Calculated properties

We ran RPBE on indium monoarsenide (F4̄3m, #216) (under a constant hydrostatic pressure of 8 GPa, in tension along [111], other stresses relaxed, stress and strain counted from the hydrostatic state) (remark: not checked against measurements) and found that its tensile σ_ideal (first true-stress peak) is 15.7 GPa and its engineering strain at the peak of the tensile stress–strain curve is 22.5 %.
We ran RPBE on AlMo₃ (Pm3̄n, #223) (Cr3Si-type structure, in tension along [111], other stresses relaxed) (remark: the same calculation in r2SCAN missed its lab check) and found that its tensile σ_ideal (first true-stress peak) is 30.2 GPa.
When ordered Pt-for-Cu substitution (1 per 16 Cu sites) in copper (Fm3̄m, #225) (neutral Cu15Pt cell of symmetry Im-3m, in tension along [110], other stresses relaxed) is calculated with DFT-r2SCAN (remark: not checked against measurements; earlier instabilities weren't tested), the tensile σ_ideal (first true-stress peak) is 5.51 GPa and the engineering strain at the peak of the tensile stress–strain curve is 7.5 %.
We ran DFT-PBEsol on the (112̄1)[11̄00] symmetric tilt grain boundary in hcp Ti (pulled along its normal at 0 K with the lateral lattice held, 36-site bicrystal 5.1 Å across at its narrowest with boundaries 13 Å apart, 450 eV cutoff) (remark: not checked against measurements; a lower structure of the boundary may exist; the cell's two boundaries interact; usually a few % past an instability) and found that its peak normal stress σ_max in an ab initio tensile test is 19.0 GPa.
When pentatitanium trisilicide (P6₃/mcm, #193) (Mn5Si3-type structure, in tension along [0001], other stresses relaxed) is calculated with DFT-r2SCAN (remark: this method missed its lab check; run without spin, though a magnetic state lies lower at the highest stress; in r2SCAN an instability sets in before the peak), the tensile σ_ideal (first true-stress peak) is 25.8 GPa and the ratio of theoretical strength to Young's modulus (σth/E) is 0.095.
We ran DFT-r2SCAN on Al₃Ir (P6₃/mmc, #194) (Na3As-type structure, in tension along [0001], other stresses relaxed) (remark: this method missed its lab check) and found that its tensile σ_ideal (first true-stress peak) is 26.7 GPa and its ratio of theoretical strength to Young's modulus (σth/E) is 0.075.
We ran HSE06 on r2SCAN geometries on SiC (F-43m) (in tension along [210], other stresses relaxed) (remark: the same calculation in r2SCAN missed its lab check) and found that its ideal tensile strength estimated at the r2SCAN peak strain is 63.9 GPa.
We ran DFT-r2SCAN on cobalt metal (Fm3̄m, #225) (in tension along [100], other stresses relaxed) (remark: the same calculation in PBEsol missed its lab check; in PBEsol an instability sets in before the peak) and found that its tensile σ_ideal (first true-stress peak) is 38.4 GPa.
When a perfect crystal of fluorite CoSi2 (pulled normal to (111) at 0 K with the lateral lattice held and no shear, in its smallest cell, which allows no slip) is calculated with DFT-PBEsol (remark: not checked against measurements), the peak normal stress σ_max in an ab initio tensile test is 33.9 GPa.
We ran DFT-r2SCAN on ordered Hf-for-Ti substitution (1 per 8 Ti sites) in titanium(III) nitride (Fm3̄m, #225) (neutral Ti7HfN8 cell of symmetry Fm-3m, in tension along [100], other stresses relaxed) (remark: not checked against measurements; earlier instabilities weren't tested; the pure host has one before its peak) and found that its tensile σ_ideal (first true-stress peak) is 33.1 GPa, its engineering strain at the peak of the tensile stress–strain curve is 13.8 % and its relative change in theoretical tensile strength σth vs. the pure host is -2.7 %.
When hafnium(IV) sulfide (P3̄m1, #164) (1T polytype, in tension along [10-10], other stresses relaxed) is calculated with optB88-vdW (remark: the same calculation in r2SCAN+rVV10 missed its lab check; in r2SCAN+rVV10 an instability sets in before the peak), the tensile σ_ideal (first true-stress peak) is 16.7 GPa.
We ran RPBE on tantalum(III) nitride (P6̄2m, #189) (ε-phase structure, in tension along [0001], other stresses relaxed) (remark: the same calculation in r2SCAN missed its lab check; in r2SCAN an instability sets in before the peak) and found that its tensile σ_ideal (first true-stress peak) is 69.2 GPa.
We ran DFT-PBEsol on ordered Mg-for-Ru substitution (1 per 16 Ru sites) in elemental ruthenium (P6₃/mmc, #194) (neutral Ru15Mg cell of symmetry P-6m2, in tension along [0001], other stresses relaxed) (remark: not checked against measurements; earlier instabilities weren't tested; the pure host has one before its peak) and found that its tensile σ_ideal (first true-stress peak) is 33.5 GPa, its engineering strain at the peak of the tensile stress–strain curve is 15 % and its relative change in theoretical tensile strength σth vs. the pure host is -29.7 %.
We ran RPBE on TiSi2 (Cmcm) (C49 structure, axes a < c < b, in tension along [001], other stresses relaxed) (remark: the same calculation in r2SCAN missed its lab check; in r2SCAN an instability sets in before the peak) and found that its tensile σ_ideal (first true-stress peak) is 24.1 GPa.
We ran RPBE on titanium diboride (P6/mmm, #191) (AlB2-type structure, in tension along [0001], other stresses relaxed) (remark: the same calculation in r2SCAN missed its lab check; in r2SCAN an instability sets in before the peak) and found that its tensile σ_ideal (first true-stress peak) is 58.1 GPa.
When platinum dialuminide (Fm3̄m, #225) (fluorite-type structure, under a constant hydrostatic tension of 2 GPa, in tension along [100], other stresses relaxed, stress and strain counted from the hydrostatic state) is calculated with DFT-r2SCAN (remark: not checked against measurements; in r2SCAN an instability sets in before the peak), the tensile σ_ideal (first true-stress peak) is 36.7 GPa and the engineering strain at the peak of the tensile stress–strain curve is 52.5 %.